titanium aluminum oxide TiAlO₃ (R3c), neutral Ti vacancy defect, supercell size: 40 atoms by PBEsol → density of states within about 0.4 eV of the Fermi level 0.325 states/eV per atom, spin polarisation near the Fermi level 81.66 %, net spin moment of the cell 4 μB, largest spin moment on one atom 0.526 μB
Ti-Ta-Co-Cu compound TiTaCo₈Cu₂ (R3m) by PBE → density of states within about 0.4 eV of the Fermi level 1.234 states/eV per atom, spin polarisation near the Fermi level -48.42 %, largest spin moment on one atom 0.981 μB
zirconium titanium nitride ZrTiN₂ (R3̄m), O-for-N substitution (next to 3 Ti and 3 Zr), 1 in every 16 substituted by r²SCAN → density of states within about 0.4 eV of the Fermi level 0.364 states/eV per atom
WHfS4 (P-6m2), P substituting for S (next to 3 Hf), 6.25% P by rev-vdW-DF2 (remark: doubtful) → density of states within about 0.4 eV of the Fermi level 0.213 states/eV per atom
MnSb2Se4 (P-1) by LDA (remark: not the ground state) → density of states within about 0.4 eV of the Fermi level 0.106 states/eV per atom, largest spin moment on one atom 4.607 μB
Pd₂Te₂SeS (P3m1), neutral Se-on-Pd antisite (next to 6 Te), supercell size: 36 atoms by LDA → density of states within about 0.4 eV of the Fermi level 0.456 states/eV per atom
Si₅C₂Ge₃ (Cm) by PBE → density of states within about 0.4 eV of the Fermi level 0.134 states/eV per atom
TiNiSi2 (Pmmm), Zn substituting for Ni, 1 in 8 by PBEsol → density of states within about 0.4 eV of the Fermi level 0.469 states/eV per atom
strontium calcium aluminum oxide SrCaAl₂O₆ (P4/mmm), neutral O vacancy defect (site 1 of 2), supercell size: 30 atoms by PBE (remark: doubtful) → density of states within about 0.4 eV of the Fermi level 0.481 states/eV per atom
Y-Ru compound Y₅Ru₂ (C2/c) by PBE → density of states within about 0.4 eV of the Fermi level 0.799 states/eV per atom
Ru-Co-Al compound Ru₂CoAl₃ (Cmmm) by LDA (remark: doubtful) → density of states within about 0.4 eV of the Fermi level 0.658 states/eV per atom
Be-Hf-Zr compound Be₁₀HfZr (P6/mmm) by PBEsol → density of states within about 0.4 eV of the Fermi level 0.240 states/eV per atom